Calculated properties

At the r²SCAN+U+rVV10 shifted to the HSE06 gap level, K2LiMoCl6 in R-3m shows a direct absorption edge (α = 1 μm⁻¹) of 3.85 eV, a theoretical onset–gap separation (E_onset − E_gap) of 0.34 eV, a direct absorption edge (α = 10 μm⁻¹) of 4.98 eV, a direct contribution to the absorption coefficient at 589 nm of 0.00 per μm and a limiting efficiency of a 0.5-micrometre-thick solar cell based on the direct absorption spectrum of 0.1 %.
According to r²SCAN+rVV10 shifted to the HSE06 gap, K₆IBr₅ in C2/m has a direct absorption edge (α = 1 μm⁻¹) of 5.38 eV, a theoretical onset–gap separation (E_onset − E_gap) of 0.04 eV, a direct absorption edge (α = 10 μm⁻¹) of 6.32 eV, a direct contribution to the absorption coefficient at 589 nm of 0.00 per μm and a limiting efficiency of a 0.5-micrometre-thick solar cell based on the direct absorption spectrum of 0.0 %.
According to r²SCAN+U shifted to the HSE06 gap, rhombohedral Fe-I boracite (Fe₃B₇O₁₃I) has a direct absorption edge (α = 1 μm⁻¹) of 4.12 eV, a theoretical onset–gap separation (E_onset − E_gap) of 0.06 eV, a direct absorption edge (α = 10 μm⁻¹) of 5.03 eV, a direct contribution to the absorption coefficient at 589 nm of 0.00 per μm and a limiting efficiency of a 0.5-micrometre-thick solar cell based on the direct absorption spectrum of 0.0 %.
At the r²SCAN+rVV10 shifted to the HSE06 gap level, TlAsO₃ in P3̄1c shows a direct absorption edge (α = 1 μm⁻¹) of 3.53 eV, a theoretical onset–gap separation (E_onset − E_gap) of 0.58 eV, a direct absorption edge (α = 10 μm⁻¹) of 4.17 eV, a direct contribution to the absorption coefficient at 589 nm of 0.00 per μm and a limiting efficiency of a 0.5-micrometre-thick solar cell based on the direct absorption spectrum of 0.9 %.
According to r²SCAN+rVV10 shifted to the HSE06 gap, Cd(SH)Br in P63mc has a direct absorption edge (α = 1 μm⁻¹) of 3.89 eV, a theoretical onset–gap separation (E_onset − E_gap) of 0.25 eV, a direct absorption edge (α = 10 μm⁻¹) of 4.89 eV, a direct contribution to the absorption coefficient at 589 nm of 0.00 per μm and a limiting efficiency of a 0.5-micrometre-thick solar cell based on the direct absorption spectrum of 0.2 %.
According to r²SCAN shifted to the HSE06 gap, Bi₂O₃ in Fdd2 has a direct absorption edge (α = 1 μm⁻¹) of 3.46 eV, a theoretical onset–gap separation (E_onset − E_gap) of 0.53 eV, a direct absorption edge (α = 10 μm⁻¹) of 3.60 eV, a direct contribution to the absorption coefficient at 589 nm of 0.00 per μm and a limiting efficiency of a 0.5-micrometre-thick solar cell based on the direct absorption spectrum of 1.2 %.
According to r²SCAN+rVV10 shifted to the HSE06 gap, C₂₀H₂₆O₁₆Zn₂ in P1̄ has a direct absorption edge (α = 1 μm⁻¹) of 4.11 eV, a theoretical onset–gap separation (E_onset − E_gap) of 0.42 eV, a direct absorption edge (α = 10 μm⁻¹) of 4.16 eV, a direct contribution to the absorption coefficient at 589 nm of 0.00 per μm and a limiting efficiency of a 0.5-micrometre-thick solar cell based on the direct absorption spectrum of 0.1 %.
At the r²SCAN shifted to the HSE06 gap level, zircon-type PbThV₂O₈ in I4̄m2 shows a direct absorption edge (α = 1 μm⁻¹) of 3.92 eV, a theoretical onset–gap separation (E_onset − E_gap) of 0.52 eV, a direct absorption edge (α = 10 μm⁻¹) of 4.06 eV, a direct contribution to the absorption coefficient at 589 nm of 0.00 per μm and a limiting efficiency of a 0.5-micrometre-thick solar cell based on the direct absorption spectrum of 0.1 %.
At the r²SCAN+rVV10 shifted to the HSE06 gap level, Cs₂LiPS₄ in P1̄ shows a direct absorption edge (α = 1 μm⁻¹) of 4.20 eV, a theoretical onset–gap separation (E_onset − E_gap) of 0.19 eV, a direct absorption edge (α = 10 μm⁻¹) of 4.70 eV, a direct contribution to the absorption coefficient at 589 nm of 0.00 per μm and a limiting efficiency of a 0.5-micrometre-thick solar cell based on the direct absorption spectrum of 0.0 %.
According to r²SCAN shifted to the HSE06 gap, Cs3TiF8 in Cmcm has a direct absorption edge (α = 1 μm⁻¹) of 4.73 eV, a theoretical onset–gap separation (E_onset − E_gap) of 0.32 eV, a direct absorption edge (α = 10 μm⁻¹) of 5.06 eV, a direct contribution to the absorption coefficient at 589 nm of 0.00 per μm and a limiting efficiency of a 0.5-micrometre-thick solar cell based on the direct absorption spectrum of 0.0 %.
At the r²SCAN+rVV10 shifted to the HSE06 gap level, C₁₅H₇FO₂ in P1̄ shows a direct absorption edge (α = 1 μm⁻¹) of 2.83 eV, a theoretical onset–gap separation (E_onset − E_gap) of 0.05 eV, a direct absorption edge (α = 10 μm⁻¹) of 3.29 eV, a direct contribution to the absorption coefficient at 589 nm of 0.00 per μm and a limiting efficiency of a 0.5-micrometre-thick solar cell based on the direct absorption spectrum of 6.4 %.
At the r²SCAN+rVV10 shifted to the HSE06 gap level, Na2HgGeS4 in I-4 shows a direct absorption edge (α = 1 μm⁻¹) of 3.03 eV, a theoretical onset–gap separation (E_onset − E_gap) of 0.08 eV, a direct absorption edge (α = 10 μm⁻¹) of 3.77 eV, a direct contribution to the absorption coefficient at 589 nm of 0.00 per μm and a limiting efficiency of a 0.5-micrometre-thick solar cell based on the direct absorption spectrum of 4.2 %.
According to r²SCAN shifted to the HSE06 gap, CaAu₂F₈ in P4/mcc has a direct absorption edge (α = 1 μm⁻¹) of 4.76 eV, a theoretical onset–gap separation (E_onset − E_gap) of 0.46 eV, a direct absorption edge (α = 10 μm⁻¹) of 6.54 eV, a direct contribution to the absorption coefficient at 589 nm of 0.00 per μm and a limiting efficiency of a 0.5-micrometre-thick solar cell based on the direct absorption spectrum of 0.0 %.
At the r²SCAN+rVV10 shifted to the HSE06 gap level, C₉H₁₃ClO₄ in P2₁ shows a direct absorption edge (α = 1 μm⁻¹) of 5.35 eV, a theoretical onset–gap separation (E_onset − E_gap) of 0.17 eV, a direct absorption edge (α = 10 μm⁻¹) of 5.56 eV, a direct contribution to the absorption coefficient at 589 nm of 0.00 per μm and a limiting efficiency of a 0.5-micrometre-thick solar cell based on the direct absorption spectrum of 0.0 %.
At the r²SCAN+U shifted to the HSE06 gap level, BaFeSn₂F₈ in P1̄ shows a direct absorption edge (α = 1 μm⁻¹) of 4.10 eV, a theoretical onset–gap separation (E_onset − E_gap) of 0.69 eV, a direct absorption edge (α = 10 μm⁻¹) of 4.55 eV, a direct contribution to the absorption coefficient at 589 nm of 0.00 per μm and a limiting efficiency of a 0.5-micrometre-thick solar cell based on the direct absorption spectrum of 0.2 %.
At the r²SCAN shifted to the HSE06 gap level, PbCd2HfO6 in R3 shows a direct absorption edge (α = 1 μm⁻¹) of 3.26 eV, a theoretical onset–gap separation (E_onset − E_gap) of 0.48 eV, a direct absorption edge (α = 10 μm⁻¹) of 3.82 eV, a direct contribution to the absorption coefficient at 589 nm of 0.00 per μm and a limiting efficiency of a 0.5-micrometre-thick solar cell based on the direct absorption spectrum of 3.1 %.
At the r²SCAN+rVV10 shifted to the HSE06 gap level, RbGaI₂ in R3̄m shows a direct absorption edge (α = 1 μm⁻¹) of 3.70 eV, a theoretical onset–gap separation (E_onset − E_gap) of 0.30 eV, a direct absorption edge (α = 10 μm⁻¹) of 4.09 eV, a direct contribution to the absorption coefficient at 589 nm of 0.00 per μm and a limiting efficiency of a 0.5-micrometre-thick solar cell based on the direct absorption spectrum of 0.6 %.
According to r²SCAN+U shifted to the HSE06 gap, FeTiSbO6 in P-31c has a direct absorption edge (α = 1 μm⁻¹) of 3.50 eV, a theoretical onset–gap separation (E_onset − E_gap) of 0.13 eV, a direct absorption edge (α = 10 μm⁻¹) of 3.60 eV, a direct contribution to the absorption coefficient at 589 nm of 0.00 per μm and a limiting efficiency of a 0.5-micrometre-thick solar cell based on the direct absorption spectrum of 1.3 %.
According to r²SCAN+U shifted to the HSE06 gap, NaMnAsO₄ in Pnma has a direct absorption edge (α = 1 μm⁻¹) of 4.27 eV, a theoretical onset–gap separation (E_onset − E_gap) of 0.66 eV, a direct absorption edge (α = 10 μm⁻¹) of 5.73 eV, a direct contribution to the absorption coefficient at 589 nm of 0.00 per μm and a limiting efficiency of a 0.5-micrometre-thick solar cell based on the direct absorption spectrum of 0.0 %.
At the r²SCAN shifted to the HSE06 gap level, Mg3CrH8 in P212121 shows a direct absorption edge (α = 1 μm⁻¹) of 3.39 eV, a theoretical onset–gap separation (E_onset − E_gap) of 0.11 eV, a direct absorption edge (α = 10 μm⁻¹) of 3.65 eV, a direct contribution to the absorption coefficient at 589 nm of 0.00 per μm and a limiting efficiency of a 0.5-micrometre-thick solar cell based on the direct absorption spectrum of 1.8 %.
According to r²SCAN+rVV10 shifted to the HSE06 gap, C7H10CuF6NS2 in C2/c has a direct absorption edge (α = 1 μm⁻¹) of 3.36 eV, a theoretical onset–gap separation (E_onset − E_gap) of 0.08 eV, a direct absorption edge (α = 10 μm⁻¹) of 3.92 eV, a direct contribution to the absorption coefficient at 589 nm of 0.00 per μm and a limiting efficiency of a 0.5-micrometre-thick solar cell based on the direct absorption spectrum of 1.3 %.
According to r²SCAN+U shifted to the HSE06 gap, Be₂CoF₆ in C2/c has a direct absorption edge (α = 1 μm⁻¹) of 5.43 eV, a theoretical onset–gap separation (E_onset − E_gap) of 0.12 eV, a direct absorption edge (α = 10 μm⁻¹) of 9.02 eV, a direct contribution to the absorption coefficient at 589 nm of 0.00 per μm and a limiting efficiency of a 0.5-micrometre-thick solar cell based on the direct absorption spectrum of 0.0 %.
According to r²SCAN shifted to the HSE06 gap with spin–orbit coupling, NaPbP₃O₉ in P1̄ has a direct absorption edge (α = 1 μm⁻¹) of 5.66 eV, a theoretical onset–gap separation (E_onset − E_gap) of 0.05 eV, a direct absorption edge (α = 10 μm⁻¹) of 5.84 eV, a direct contribution to the absorption coefficient at 589 nm of 0.00 per μm and a limiting efficiency of a 0.5-micrometre-thick solar cell based on the direct absorption spectrum of 0.0 %.
At the r²SCAN+rVV10 shifted to the HSE06 gap level, KNdSiS4 in P21 (remark: 4f levels left out) shows a direct absorption edge (α = 1 μm⁻¹) of 3.70 eV, a theoretical onset–gap separation (E_onset − E_gap) of 0.11 eV, a direct absorption edge (α = 10 μm⁻¹) of 4.38 eV, a direct contribution to the absorption coefficient at 589 nm of 0.00 per μm and a limiting efficiency of a 0.5-micrometre-thick solar cell based on the direct absorption spectrum of 0.4 %.
According to r²SCAN+rVV10 shifted to the HSE06 gap, ordered Ba₀.₇₅Ca₀.₂₅S in P4/mmm has a direct absorption edge (α = 1 μm⁻¹) of 3.17 eV, a theoretical onset–gap separation (E_onset − E_gap) of 0.16 eV, a direct absorption edge (α = 10 μm⁻¹) of 3.75 eV, a direct contribution to the absorption coefficient at 589 nm of 0.00 per μm and a limiting efficiency of a 0.5-micrometre-thick solar cell based on the direct absorption spectrum of 3.1 %.
At the r²SCAN+U shifted to the HSE06 gap level, Tl2UCl6 in C2/m shows a direct absorption edge (α = 1 μm⁻¹) of 4.67 eV, a theoretical onset–gap separation (E_onset − E_gap) of 1.48 eV, a direct absorption edge (α = 10 μm⁻¹) of 5.16 eV, a direct contribution to the absorption coefficient at 589 nm of 0.00 per μm and a limiting efficiency of a 0.5-micrometre-thick solar cell based on the direct absorption spectrum of 0.4 %.
At the r²SCAN shifted to the HSE06 gap with spin–orbit coupling level, K2Pb(CO3)2 in R-3m shows a direct absorption edge (α = 1 μm⁻¹) of 4.54 eV, a theoretical onset–gap separation (E_onset − E_gap) of 0.23 eV, a direct absorption edge (α = 10 μm⁻¹) of 4.61 eV, a direct contribution to the absorption coefficient at 589 nm of 0.00 per μm and a limiting efficiency of a 0.5-micrometre-thick solar cell based on the direct absorption spectrum of 0.0 %.
At the r²SCAN shifted to the HSE06 gap level, double perovskite Sr₂YbSbO₆ shows a direct absorption edge (α = 1 μm⁻¹) of 5.05 eV, a theoretical onset–gap separation (E_onset − E_gap) of 0.04 eV, a direct absorption edge (α = 10 μm⁻¹) of 8.92 eV, a direct contribution to the absorption coefficient at 589 nm of 0.00 per μm and a limiting efficiency of a 0.5-micrometre-thick solar cell based on the direct absorption spectrum of 0.0 %.
At the r²SCAN+rVV10 shifted to the HSE06 gap level, C9H14GdN3O10 in P-1 shows a direct absorption edge (α = 1 μm⁻¹) of 6.37 eV, a theoretical onset–gap separation (E_onset − E_gap) of 0.08 eV, a direct absorption edge (α = 10 μm⁻¹) of 6.78 eV, a direct contribution to the absorption coefficient at 589 nm of 0.00 per μm and a limiting efficiency of a 0.5-micrometre-thick solar cell based on the direct absorption spectrum of 0.0 %.
At the r²SCAN+U shifted to the HSE06 gap level, Sr2YGaCr2O7 in Ima2 shows a direct absorption edge (α = 1 μm⁻¹) of 2.77 eV, a theoretical onset–gap separation (E_onset − E_gap) of 0.00 eV, a direct absorption edge (α = 10 μm⁻¹) of 3.23 eV, a direct contribution to the absorption coefficient at 589 nm of 0.00 per μm and a limiting efficiency of a 0.5-micrometre-thick solar cell based on the direct absorption spectrum of 7.4 %.
According to r²SCAN+rVV10 shifted to the HSE06 gap, Cs2RbTl3Cl6 in C2/m has a direct absorption edge (α = 1 μm⁻¹) of 4.78 eV, a theoretical onset–gap separation (E_onset − E_gap) of 0.37 eV, a direct absorption edge (α = 10 μm⁻¹) of 5.22 eV, a direct contribution to the absorption coefficient at 589 nm of 0.00 per μm and a limiting efficiency of a 0.5-micrometre-thick solar cell based on the direct absorption spectrum of 0.0 %.
At the r²SCAN+rVV10 shifted to the HSE06 gap level, C₈H₆N₆NiZn in C2/c shows a direct absorption edge (α = 1 μm⁻¹) of 5.23 eV, a theoretical onset–gap separation (E_onset − E_gap) of 0.03 eV, a direct absorption edge (α = 10 μm⁻¹) of 5.56 eV, a direct contribution to the absorption coefficient at 589 nm of 0.00 per μm and a limiting efficiency of a 0.5-micrometre-thick solar cell based on the direct absorption spectrum of 0.0 %.